Simulation summary

According to DFT (r2SCAN), Al–Ce co-doped polar o-phase Hf0.5Zr0.5O2 (Pca2_1) with Al on 12.5% and Ce on 6.25% of cation sites, compensated by vacancies on 3.12% of O sites (0 GPa, Hf13Zr13Al4Ce2O62 quasirandom supercell, single configuration) (remark: the polar phase is strongly distorted) has a mean static permittivity (at fixed strain) of 28.3, a static permittivity along the long axis a (at fixed strain) of 22.6, a static permittivity along b (at fixed strain) of 26.9 and a static permittivity along the polar axis c (at fixed strain) of 35.3. According to DFT (r2SCAN), Si-doped m-ZrO2 (P21/c), 6.25 cat% Si (film constrained in plane to the (111) net of the polar phase, biaxially strained by 0%, own lowest-energy orientation, alloy modeled by one Zr30Si2O64 SQS) (remark: not checked against measurements; the monoclinic phase is strongly distorted) has a mean static permittivity (at fixed strain) of 26.2, a static permittivity normal to the film (at fixed strain, with its long axis at about 55° to the film's normal, its twofold axis at about 55° to the film's normal and the normal within its acute angle) of 22.1, a mean optical permittivity of 4.73, a lowest principal static permittivity (at fixed strain) of 17.9, a middle principal static permittivity (at fixed strain) of 25.0 and a highest principal static permittivity (at fixed strain) of 35.7. According to r2SCAN+rVV10 with PBEsol's Born charges and ε∞, Ruddlesden-Popper Ba2TiO4 ((001) film at -2% biaxial strain, space group I4/mmm, the ideal Ruddlesden-Popper cell's axes a ≤ b, single domain at 0 K and fixed strain) (remark: this method missed its lab check) has a mean static permittivity of 69.2, a static permittivity normal to the film of 21.8, a static permittivity along a of 92.9, a static permittivity along b of 92.9 and a static permittivity along c of 21.8. According to r2SCAN+rVV10 with PBEsol's Born charges and ε∞, the rutile phase of TiO2 ((100) film at -0.5% biaxial strain, space group Pnnm, the ideal rutile cell's axes, single domain at 0 K and fixed strain) (remark: this method missed its lab check; undoped rutile TiO2 comes out much too soft) has a mean static permittivity of 265, a static permittivity normal to the film of 252, a static permittivity along a of 252, a static permittivity along b of 213 and a static permittivity along c of 330. At the hybrid DFT (HSE06) level, tetragonal (P42/nmc) ZrO2 with Gd on 12.5% of the cation sites, Ti on 6.25% of the cation sites and compensating vacancies on 3.12% of the O sites (stress-free, one quasi-random Zr26Gd4Ti2O62 cell) (remark: the same calculation in r2SCAN+rVV10 missed its lab check; the tetragonal cell is distorted, and is tetragonal only on average; the cell is held, and may deform if free) shows a mean static permittivity (at fixed strain) of 32.0, a lowest principal static permittivity (at fixed strain) of 26.7, a middle principal static permittivity (at fixed strain) of 33.5 and a highest principal static permittivity (at fixed strain) of 35.8. According to DFT (LDA), polar orthorhombic (Pca21) HfO2 with V on 6.25% of the cation sites and N on 3.12% of the anion sites (0 GPa, Hf30V2O62N2 quasirandom supercell, single configuration) has a mean static permittivity (at fixed strain) of 23.3, a static permittivity along the long axis a (at fixed strain) of 20.5, a static permittivity along b (at fixed strain) of 25.3 and a static permittivity along the polar axis c (at fixed strain) of 24.1. According to r2SCAN+rVV10, ZrO2:Mg (Pca2₁, 3.12% cation-site substitution, 1.56% of O sites vacant for charge balance) ((111) film, in-plane biaxial strain -1%, a single quasi-random Zr31MgO63 configuration) (remark: not checked against measurements) has a mean static permittivity (at fixed strain) of 24.3, a static permittivity normal to the film (at fixed strain) of 25.3, a mean optical permittivity of 4.98, a static permittivity along the long axis a (at fixed strain) of 20.6, a static permittivity along b (at fixed strain) of 25.3 and a static permittivity along the polar axis c (at fixed strain) of 27.0. According to DFT (LDA), tetragonal P42/nmc Hf0.5Zr0.5O2 with La substituting 12.5% of the cation sites and charge-compensating vacancies on 3.12% of the O sites (film constrained in plane to the (001) net of the polar phase, biaxially strained by 0%, own lowest-energy orientation, alloy modeled by one Hf14Zr14La4O62 SQS) (remark: the same calculation in r2SCAN+rVV10 missed its lab check; the tetragonal cell is distorted, and is tetragonal only on average) has a mean static permittivity (at fixed strain) of 33.4, a static permittivity normal to the film (at fixed strain, with its fourfold axis in the film's plane) of 32.0, a lowest principal static permittivity (at fixed strain) of 29.9, a middle principal static permittivity (at fixed strain) of 32.4 and a highest principal static permittivity (at fixed strain) of 37.8. At the DFT (r2SCAN) level, polar orthorhombic (Pca21) ZrO2 with Ce on 18.8% of the cation sites (0 GPa, Zr26Ce6O64 quasirandom supercell, single configuration) shows a mean static permittivity (at fixed strain) of 31.5, a static permittivity along the long axis a (at fixed strain) of 24.7, a static permittivity along b (at fixed strain) of 31.4 and a static permittivity along the polar axis c (at fixed strain) of 38.4. According to DFT (LDA), polar orthorhombic (Pca21) ZrO2 with Ti on 6.25% of the cation sites ((111) film, in-plane biaxial strain +2%, a single quasi-random Zr30Ti2O64 configuration) (remark: not checked against measurements) has a mean static permittivity (at fixed strain) of 29.9, a static permittivity normal to the film (at fixed strain) of 28.7, a mean optical permittivity of 5.60, a static permittivity along the long axis a (at fixed strain) of 24.0, a static permittivity along b (at fixed strain) of 32.6 and a static permittivity along the polar axis c (at fixed strain) of 33.1. At the DFT (LDA) level, Ba-doped SrTiO3 perovskite (1 Ba replacing Sr per 4 f.u.) ((001) film clamped to the lattice of SrMoO3, space group Pm, pseudocubic axes a ≤ b, single domain at 0 K and fixed strain) (remark: the same calculation in r2SCAN+rVV10 missed its lab check; for one orientation of the dopants; the cell is polar, so this may be a frozen ferroelectric's response; omits the quantum motion that keeps real SrTiO3 non-polar) shows a mean static permittivity of 132, a static permittivity normal to the film of 172, a static permittivity along a of 109, a static permittivity along b of 116 and a static permittivity along c of 172. According to r2SCAN+rVV10, tetragonal (P42/nmc) Hf0.5Zr0.5O2 with Sb on 6.25% of the cation sites and compensating vacancies on 1.56% of the O sites (stress-free, one quasi-random Hf15Zr15Sb2O63 cell) (remark: this method missed its lab check; the tetragonal cell is distorted, and is tetragonal only on average) has a mean static permittivity (at fixed strain) of 36.7, a lowest principal static permittivity (at fixed strain) of 22.8, a middle principal static permittivity (at fixed strain) of 38.3 and a highest principal static permittivity (at fixed strain) of 49.1. At the r2SCAN+rVV10 level, the polar Pca2₁ phase of Hf0.5Zr0.5O2 with 6.25 cat.% Ca and 6.25 cat.% W (0 GPa, Hf14Zr14Ca2W2O64 quasirandom supercell, single configuration) shows a mean static permittivity (at fixed strain) of 24.4, a static permittivity along the long axis a (at fixed strain) of 21.1, a static permittivity along b (at fixed strain) of 26.5 and a static permittivity along the polar axis c (at fixed strain) of 25.5. At the DFT (PBEsol) level, the polar o-phase of HfO2 (Pca2₁) ((011) thin film under 0% biaxial strain) (remark: not checked against measurements) shows a mean static permittivity (at fixed strain) of 22.3, a static permittivity normal to the film (at fixed strain) of 23.4, a mean optical permittivity of 5.14, a static permittivity along the long axis a (at fixed strain) of 19.9, a static permittivity along b (at fixed strain) of 24.7 and a static permittivity along the polar axis c (at fixed strain) of 22.2. At the r2SCAN+rVV10 level, monoclinic (P21/c) Hf0.5Zr0.5O2 with Sm on 6.25% of the cation sites and compensating vacancies on 1.56% of the O sites (stress-free, one quasi-random Hf15Zr15Sm2O63 cell) shows a mean static permittivity (at fixed strain) of 18.4, a lowest principal static permittivity (at fixed strain) of 15.5, a middle principal static permittivity (at fixed strain) of 19.0 and a highest principal static permittivity (at fixed strain) of 20.6. According to DFT (PBEsol), Hf0.5Zr0.5O2:Al,Ge (P21/c monoclinic), Al on 6.25% and Ge on 3.12% of cation sites, compensating vacancies on 1.56% of O sites (0 GPa, Zr15Hf14Al2GeO63 quasirandom supercell, single configuration) has a mean static permittivity (at fixed strain) of 19.2, a lowest principal static permittivity (at fixed strain) of 16.7, a middle principal static permittivity (at fixed strain) of 19.5 and a highest principal static permittivity (at fixed strain) of 21.3. According to hybrid DFT (HSE06), ZrO2:In (Pca2₁, 12.5% cation-site substitution, 3.12% of O sites vacant for charge balance) (0 GPa, Zr28In4O62 quasirandom supercell, single configuration) has a mean static permittivity (at fixed strain) of 26.2, a static permittivity along the long axis a (at fixed strain) of 21.0, a static permittivity along b (at fixed strain) of 25.4 and a static permittivity along the polar axis c (at fixed strain) of 32.2. According to DFT (PBEsol), Sc-doped monoclinic Hf0.5Zr0.5O2 (P21/c) with Sc on 6.25% of cation sites and charge-compensating vacancies on 1.56% of O sites (film constrained in plane to the (111) net of the polar phase, biaxially strained by -1%, own lowest-energy orientation, alloy modeled by one Hf15Zr15Sc2O63 SQS) (remark: not checked against measurements; the monoclinic phase is strongly distorted) has a mean static permittivity (at fixed strain) of 23.0, a static permittivity normal to the film (at fixed strain, with its long axis at about 55° to the film's normal, its twofold axis at about 55° to the film's normal and the normal within its acute angle) of 22.3, a mean optical permittivity of 5.09, a lowest principal static permittivity (at fixed strain) of 17.0, a middle principal static permittivity (at fixed strain) of 22.6 and a highest principal static permittivity (at fixed strain) of 29.6. According to DFT (LDA), cation-anion co-doped m-ZrO2 (P21/c), Al on 3.12% of cation sites, F on 1.56% of anion sites (0 GPa, Zr31AlO63F quasirandom supercell, single configuration) has a mean static permittivity (at fixed strain) of 19.2, a lowest principal static permittivity (at fixed strain) of 15.8, a middle principal static permittivity (at fixed strain) of 20.2 and a highest principal static permittivity (at fixed strain) of 21.5. According to DFT (LDA), Pb-alloyed RP Sr2TiO4 (2 Sr → Pb per 4 f.u.) (lowest arrangement found, stress-free, space group P-1, the ideal Ruddlesden-Popper cell's axes a ≤ b, single domain at 0 K and fixed strain) (remark: the same calculation in r2SCAN+rVV10 missed its lab check) has a mean static permittivity of 50.1, a static permittivity along a of 76.6, a static permittivity along b of 49.3 and a static permittivity along c of 24.4. At the DFT (PBEsol) level, tetragonal (P42/nmc) HfO2 co-doped with Al on 3.12% and Gd on 3.12% of the cation sites, with compensating vacancies on 1.56% of the O sites (0 GPa, Hf30AlGdO63 quasirandom supercell, single configuration) (remark: the same calculation in r2SCAN+rVV10 missed its lab check; the tetragonal cell is distorted, and is tetragonal only on average; linear only in small fields) shows a mean static permittivity (at fixed strain) of 36.0, a lowest principal static permittivity (at fixed strain) of 20.6, a middle principal static permittivity (at fixed strain) of 41.0 and a highest principal static permittivity (at fixed strain) of 46.4. According to DFT (r2SCAN), scandium and niobium co-doped ZrO2, monoclinic P21/c polymorph, 6.25% and 6.25% of cation sites respectively (0 GPa, Zr28Sc2Nb2O64 quasirandom supercell, single configuration) has a mean static permittivity (at fixed strain) of 20.9, a lowest principal static permittivity (at fixed strain) of 16.9, a middle principal static permittivity (at fixed strain) of 22.1 and a highest principal static permittivity (at fixed strain) of 23.7. According to DFT (PBEsol), monoclinic (P21/c) Hf0.5Zr0.5O2 with Y on 6.25% of the cation sites, compensating vacancies on 1.56% of the O sites and uncompensated vacancies on 3.12% of the O sites (stress-free, one quasi-random Hf15Zr15Y2O61 cell) (remark: not checked against measurements; the gap is narrow, which makes responses unsure; only r2SCAN+rVV10 found the lowest electronic state) has a mean static permittivity (at fixed strain) of 20.6, a mean optical permittivity of 5.71, a lowest principal static permittivity (at fixed strain) of 18.5, a middle principal static permittivity (at fixed strain) of 21.1 and a highest principal static permittivity (at fixed strain) of 22.1. According to DFT (LDA), tetragonal (P42/nmc) Hf0.5Zr0.5O2 with S on 6.25% of the anion sites (0 GPa, Hf16Zr16O60S4 quasirandom supercell, single configuration) (remark: the same calculation in r2SCAN+rVV10 missed its lab check; the tetragonal cell is distorted, and is tetragonal only on average) has a mean static permittivity (at fixed strain) of 31.6, a lowest principal static permittivity (at fixed strain) of 22.1, a middle principal static permittivity (at fixed strain) of 35.6 and a highest principal static permittivity (at fixed strain) of 37.2. According to DFT (PBEsol), tetragonal (P42/nmc) ZrO2 with Ga on 6.25% of the cation sites and compensating vacancies on 1.56% of the O sites (clamped to the polar phase's (111) plane at -1% biaxial strain, in its own lowest orientation, one quasi-random Zr30Ga2O63 cell) (remark: the same calculation in r2SCAN+rVV10 missed its lab check; functionals disagree widely) has a mean static permittivity (at fixed strain) of 46.1, a static permittivity normal to the film (at fixed strain, with its fourfold axis at about 55° to the film's normal) of 55.6, a lowest principal static permittivity (at fixed strain) of 20.4, a middle principal static permittivity (at fixed strain) of 45.9 and a highest principal static permittivity (at fixed strain) of 72.0. At the DFT (PBEsol) level, monoclinic (P21/c) Hf0.5Zr0.5O2 with Ti on 6.25% of the cation sites (stress-free, one quasi-random Hf15Zr15Ti2O64 cell) shows a mean static permittivity (at fixed strain) of 20.6, a lowest principal static permittivity (at fixed strain) of 16.5, a middle principal static permittivity (at fixed strain) of 21.4 and a highest principal static permittivity (at fixed strain) of 23.8. According to r2SCAN+rVV10, polar orthorhombic (Pca21) HfO2 with Gd on 12.5% of the cation sites and compensating vacancies on 3.12% of the O sites ((001) film at 0% biaxial strain, one quasi-random Hf28Gd4O62 cell) (remark: not checked against measurements) has a mean static permittivity (at fixed strain) of 21.9, a static permittivity normal to the film (at fixed strain) of 24.2, a mean optical permittivity of 4.62, a static permittivity along the long axis a (at fixed strain) of 19.3, a static permittivity along b (at fixed strain) of 22.2 and a static permittivity along the polar axis c (at fixed strain) of 24.2. According to DFT (LDA), monoclinic (P21/c) Hf0.25Zr0.75O2 with uncompensated vacancies on 6.25% of the O sites (stress-free, one quasi-random Zr24Hf8O60 cell) (remark: not checked against measurements; the gap is narrow, which makes responses unsure) has a mean static permittivity (at fixed strain) of 20.5, a mean optical permittivity of 6.81, a lowest principal static permittivity (at fixed strain) of 16.5, a middle principal static permittivity (at fixed strain) of 21.2 and a highest principal static permittivity (at fixed strain) of 23.7. According to DFT (PBEsol), polar orthorhombic (Pca21) ZrO2 with Te on 6.25% of the cation sites (0 GPa, Zr30Te2O64 quasirandom supercell, single configuration) has a mean static permittivity (at fixed strain) of 27.4, a static permittivity along the long axis a (at fixed strain) of 24.6, a static permittivity along b (at fixed strain) of 30.2 and a static permittivity along the polar axis c (at fixed strain) of 27.4. According to DFT (PBEsol), ZrO2:Y,Si (P21/c monoclinic), Y on 6.25% and Si on 3.12% of cation sites, compensating vacancies on 1.56% of O sites (0 GPa, Zr29Y2SiO63 quasirandom supercell, single configuration) has a mean static permittivity (at fixed strain) of 20.1, a lowest principal static permittivity (at fixed strain) of 17.3, a middle principal static permittivity (at fixed strain) of 20.2 and a highest principal static permittivity (at fixed strain) of 22.9. At the DFT (r2SCAN) level, Hf0.5Zr0.5O2:La (Pca2₁, 6.25% cation-site substitution, 1.56% of O sites vacant for charge balance) ((111) film, in-plane biaxial strain -3%, a single quasi-random Hf15Zr15La2O63 configuration) (remark: not checked against measurements) shows a mean static permittivity (at fixed strain) of 25.1, a static permittivity normal to the film (at fixed strain) of 27.4, a mean optical permittivity of 4.83, a static permittivity along the long axis a (at fixed strain) of 20.4, a static permittivity along b (at fixed strain) of 24.8 and a static permittivity along the polar axis c (at fixed strain) of 30.0. According to DFT (r2SCAN), the polar o-phase of Hf0.5Zr0.5O2 (Pca2₁) ((001) film, in-plane biaxial strain -2%, a single quasi-random Hf16Zr16O64 configuration) (remark: not checked against measurements) has a mean static permittivity (at fixed strain) of 21.9, a static permittivity normal to the film (at fixed strain) of 23.4, a mean optical permittivity of 4.89, a static permittivity along the long axis a (at fixed strain) of 19.2, a static permittivity along b (at fixed strain) of 23.0 and a static permittivity along the polar axis c (at fixed strain) of 23.4.